| Crystal | Space group | Case | Theory | Electronic density of states near the Fermi level (within about 0.2 eV) [states/eV per atom] |
|---|---|---|---|---|
| La4Sn2O | I4/mmm | (100) surface, 9.6 Å film | HSE06 hybrid DFT | 0.910 |
| orthorhombic Y2GeSb | Cmcm, orthorhombic | (001) surface plane, 6.1-Å-thick slab | HSE06 hybrid DFT | 0.437 |
| Zr4ScN5 | - | (110) slab, ≈10-Å-thick layer, film plane {210} in the underlying cubic frame, outermost N exchanged for P | r2SCAN meta-GGA | 0.345 |
| tetragonal dizirconium silicide | I4/mmm, tetragonal | (100) surface plane, 5.8-Å-thick slab | HSE06 hybrid DFT | 0.742 |